First-principles data

W4S5Se3 (space group P3m1, no. 156)
functional: r²SCAN+D3(BJ)
softest optical mode frequency at q = 0 (negative if unstable): 16.79 cm⁻¹